cation-codoped polar orthorhombic Hf₀.₅Zr₀.₅O₂ containing Ga (6.25% of cation sites) and P (6.25% of cation sites), stress-free, one quasi-random Hf14Zr14Ga2P2O64 cell, single domain, axis 1 the long one and 3 along the polarization as counted from fluorite; LDA (remark: not checked against measurements); piezoelectric constant d31 -1.2 pm/V; piezoelectric constant d32 -2.6 pm/V; piezoelectric constant d15 0.0 pm/V; piezoelectric constant d24 10.7 pm/V
Pca2₁ Hf₀.₅Zr₀.₅O₂ with 6.25% Li on cation sites, compensated by vacancies on 4.69% of O sites, stress-free, one quasi-random Hf15Zr15Li2O61 cell, single domain, axis 1 the long one and 3 along the polarization as counted from fluorite; HSE06 (remark: not checked against measurements; the polar phase is strongly distorted); piezoelectric constant d31 4.9 pm/V; piezoelectric constant d32 -4.7 pm/V; piezoelectric constant d15 2.7 pm/V; piezoelectric constant d24 11.3 pm/V
polar orthorhombic (Pca2_1) Hf₀.₅Zr₀.₅O₂, Gd on 6.25% of cation sites, Ti on 3.12% of cation sites, compensating O vacancies on 1.56% of O sites, stress-free, one quasi-random Zr15Hf14Gd2TiO63 cell, single domain, axis 1 the long one and 3 along the polarization as counted from fluorite; r²SCAN (remark: not checked against measurements; uncertain, as one strain is very soft); piezoelectric constant d31 -5.7 pm/V; piezoelectric constant d32 -2.2 pm/V; piezoelectric constant d15 -4.2 pm/V; piezoelectric constant d24 8.9 pm/V
polar orthorhombic (Pca2_1) HfO₂, Al on 6.25% of cation sites, Gd on 6.25% of cation sites, compensating O vacancies on 3.12% of O sites, stress-free, one quasi-random Hf28Al2Gd2O62 cell, single domain, axis 1 the long one and 3 along the polarization as counted from fluorite; GGA-PBEsol (remark: not checked against measurements; the polar phase is strongly distorted; uncertain, as one strain is very soft); piezoelectric constant d31 -40.9 pm/V; piezoelectric constant d32 -29.8 pm/V; piezoelectric constant d15 133.4 pm/V; piezoelectric constant d24 61.6 pm/V